[optB88-vdW] Ge2Ir2La(100) (space group P4/nmm, tetragonal), 8.5-Å-thick slab: E_vac − E_F = 4.18 eV
[DFT-PBEsol] NaCl-type americium monophosphide(001), 16.8-Å-thick slab: magnetization M = 3.00 Bohr magnetons per atom
[DFT (LDA)] At2Cd (space group R-3m, rhombohedral): electron effective mass = 0.11 mₑ
[OFR2] MnV10(100) (space group C2/m, monoclinic), 20.6-Å-thick slab: E_vac − E_F = 3.86 eV
[DFT-PBEsol] Hg2SeTe2Zn (space group C2, monoclinic) (remark: doubtful: it relaxed to a cell whose proportions differ from the given one's by over 8%): directionally averaged hole effective mass (harmonic mean) = 0.493 mₑ
[DFT-PBEsol] Ag2Cr3S8Ta (space group R-3m, rhombohedral), neutral Ag-on-S antisite defect (Ag_S) (next to 1 Ag and 3 Cr), 28 atoms per supercell: mean radial displacement of the defect's first coordination shell (positive outward) = 0.257 Å, maximum host-atom displacement Δr_max = 0.722 Å
[PET-OMAD-S (machine-learned potential)] Ti2Al3Pt3 (space group Pmmn): formation energy from the elements = -0.75 eV atom⁻¹
[HSEsol] Be2MgP2(11-20) (space group P-3m1, trigonal), 10.9-Å-thick slab: calculated minimum direct band gap = 1.741 eV